Formula  Symmetry  System  Theory  Remark  Result  lab value
Ni1 Pd1 Si1  P-62m  electrons as charge carriers  r2SCAN+SOC  The undoped crystal's own electrons and holes change the coefficient by 10 μV/K or more up to 10²¹ per cm³ at 300 K, up to 10²¹ at 600 K and up to 10²¹ at 900 K, and the second set's often at heavier doping and lower temperature too. Those values, of which some even have their sign reversed, hang on the overlap, and on giving electrons and holes the same relaxation time  thermopower S with 1e+18 carriers/cm³ at 900 K 23 uV/K; thermopower S with 1e+19 carriers/cm³ at 900 K 23 uV/K; thermopower S with 1e+20 carriers/cm³ at 900 K 23 uV/K; thermopower S with 1e+21 carriers/cm³ at 900 K 21 uV/K  -
O3 Sr1 Zr1  P4/mbm  -  DFT (r2SCAN)  -  effective longitudinal optical phonon frequency 62 meV  -
Ga2TeS2  I41md  -  r2SCAN+rVV10  -  a-axis CTE at 300 K 8.6 ppm/°C; b-axis CTE at 300 K 8.6 ppm/°C; lattice thermal expansion coefficient (1/c)(dc/dT) at 300 K 9.7 ppm/°C  -
Se1 Zn1  R3m  temp. 300 K  DFT (r2SCAN)  -  lattice thermal conductivity κ_L 15 W/(m K); isotopically pure lattice thermal conductivity 16 W/(m K); κ_ph with boundary scattering for 100 nm grains 6.9 W/(m K); thermal diffusivity due to phonons 8.7 mm²/s; volumetric heat capacity at constant volume 1.73 MJ/(m³ K); heat-capacity-weighted anharmonic linewidth (% of frequency) 0.95  Se1 Zn1 (sphalerite, F-43m): thermal conductivity 19 W/(m K)
Ba2YAg5Se6  C2/m  at 300 K  r2SCAN+rVV10  -  frequency below which phonons contribute 50% of κ_L 26 cm⁻¹; frequency below which phonons contribute 90% of κ_L 107 cm⁻¹  -
Ca5 N6 Si2  C2/m  temp. 600 K  DFT (r2SCAN)  -  cubic-to-harmonic force ratio in percent at classical thermal displacements 21; % of heat-carrying phonon scattering from 4ph processes 18; off-diagonal contribution to lattice thermal conductivity in percent 56  -
Pu1 Ru2 Si2  I4/mmm  -  DFT (r2SCAN)  -  atomic volume 16.9 Å^3/atom  -
Ca2BN2H  Pnma  holes  r2SCAN+SOC  -  thermopower S with 1e+18 carriers/cm³ at 300 K 535 uV/K; thermopower S with 1e+19 carriers/cm³ at 300 K 340 uV/K; thermopower S with 1e+20 carriers/cm³ at 300 K 170 uV/K; thermopower S with 1e+21 carriers/cm³ at 300 K 89 uV/K  -
Al1 As1 O4  Cmmm  temp. 600 K  DFT (r2SCAN)  -  median phonon MFP for thermal transport 21 nm; median velocity of the phonons responsible for heat conduction 4.9 km s⁻¹; median relaxation time of heat-carrying phonons 3.7 ps  -
Ni1 O6 Sr1 Te1  P312  temp. 600 K  r2SCAN+U  -  median phonon MFP for thermal transport 14 nm; median velocity of the phonons responsible for heat conduction 2.9 km s⁻¹; median relaxation time of heat-carrying phonons 5.4 ps  -
N3 Sc2 Y1  P-3m1  -  DFT (r2SCAN)  -  298 K rms displacement ⟨u_c²⟩^(1/2) of yttrium atoms 0.058 Å; rms vibrational amplitude of yttrium in a direction perpendicular to c at 298 K 0.052 Å; 298 K rms displacement ⟨u_c²⟩^(1/2) of scandium atoms 0.058 Å; rms vibrational amplitude of scandium in a direction perpendicular to c at 298 K 0.062 Å; 298 K rms displacement ⟨u_c²⟩^(1/2) of nitrogen atoms 0.065 Å; rms vibrational amplitude of nitrogen in a direction perpendicular to c at 298 K 0.065 Å  -
Cs2 F6 Fe1 Tl1  Fm-3m  -  r2SCAN+U  -  F_vib(50 K) 31 meV/atom; F_vib(100 K) 24 meV/atom; F_vib(200 K) -1 meV/atom; F_vib(298 K) -37 meV/atom; F_vib(600 K) -189 meV/atom; F_vib(1000 K) -449 meV/atom  -
Al1 Cu1 Se1 Te1  I2_12_12_1  electrons as charge carriers  r2SCAN+SOC  -  thermopower S with 1e+18 carriers/cm³ at 600 K -369 uV/K; thermopower S with 1e+19 carriers/cm³ at 600 K -185 uV/K; thermopower S with 1e+20 carriers/cm³ at 600 K -68 uV/K  -
O3 Se1 Zn1  Pbca  temp. 600 K  DFT (r2SCAN)  -  phonon frequency below which 50% of the heat is carried for a grain size of 100 nm 48 cm⁻¹; phonon frequency below which 90% of the heat is carried for a grain size of 100 nm 137 cm⁻¹  -
Ba2 Hf1 N4 Ti1  P4mm  temp. 300 K  DFT (r2SCAN)  -  phonon frequency below which 50% of the heat is carried for a grain size of 100 nm 85 cm⁻¹; phonon frequency below which 90% of the heat is carried for a grain size of 100 nm 383 cm⁻¹  -
As1 Hg1 Pd5  P4/mmm  -  DFT (r2SCAN)  -  electron–phonon mass-enhancement parameter λ 0.20; Σλ_ν/λ for the three lowest phonon branches (ν = 1–3) 27 %; superconducting transition temperature 0.00 K; T_c (anisotropic) 0.00 K; electronic specific heat coefficient γ including electron-phonon enhancement 7.1 mJ/(K² mol of formula units); density of states at the Fermi level for both spins 0.36 per eV per atom  -
Ag1 Cd1 Cu1 S4 Si1  I-4  -  DFT (r2SCAN)  -  Ag root mean square displacement (1D RMSD) at 298 K 0.159 Å; Cu root mean square displacement (1D RMSD) at 298 K 0.137 Å; Cd root mean square displacement (1D RMSD) at 298 K 0.130 Å; Si root mean square displacement (1D RMSD) at 298 K 0.092 Å; S root mean square displacement (1D RMSD) at 298 K 0.108 Å  -
chalcopyrite AgInS2  I-42d  electrons  PBEsol on HSE06 bands  -  charge-carrier drift mobility μ at a temperature of 300 K 670 cm²/Vs; weighted mobility (T = 300 K) 45 cm²/Vs; diffusion constant at 300 K 17 cm²/s; transport lifetime τ_tr at 300 K 67 fs; acoustic phonon contribution to resistivity (to the nearest 5%) 5; conductivity mass (300 K) 0.18 m₀  -
BiCuO2  P21/m  -  r2SCAN+SOC  The undoped crystal's own electrons and holes change the coefficient by 10 μV/K or more up to 10¹⁹ per cm³ at 900 K, and the second set's often at heavier doping and lower temperature too. Those values, of which some even have their sign reversed, hang on the gap, and on giving electrons and holes the same relaxation time. r2SCAN usually makes a gap too narrow. HSE06 gives these bands a gap of 1.75 eV  relaxation-time-normalized electrical conductivity of the undoped crystal at 600 K 0.00094 ×10¹⁸ per Ω m s; relaxation-time-normalized electrical conductivity of the undoped crystal at 900 K 0.037 ×10¹⁸ per Ω m s  -
B2 Li2 S5  Cmcm  -  DFT (r2SCAN)  without LO-TO splitting  highest Γ-point phonon frequency 972 cm⁻¹  -
Mg1 Ni1 O9 Ti3 Zn1  P3  -  r2SCAN+U and HSE06  -  ion-clamped dielectric constant 4.69; ionic contribution to the dielectric constant 14.4; refractive index n 2.17; double refraction 0.192; sub-bandgap reflectance 0.136; α_e 20.2 Å³ per formula unit  -
Fe1 Ga1 O6 Te1  P-31c  temp. 600 K  r2SCAN+U  -  phonon frequency below which 50% of the heat is carried for a grain size of 100 nm 96 cm⁻¹; phonon frequency below which 90% of the heat is carried for a grain size of 100 nm 292 cm⁻¹  -
ErSeI  Pmmn  at 600 K  r2SCAN+rVV10  -  cubic-to-harmonic force ratio in percent at classical thermal displacements 27; % of heat-carrying phonon scattering from 4ph processes 26; off-diagonal contribution to lattice thermal conductivity in percent 6  -
MnGeSe3  P21/m  at 300 K  r2SCAN+rVV10  metallic, and in good metals electrons carry most of the heat; the lattice part leaves out scattering by electrons, so may be too high  lattice thermal conductivity (κ_l) along [100] 2.8 W/(m K); κ_lat (b axis) 3.9 W/(m K); κ_L,c 0.70 W/(m K)  -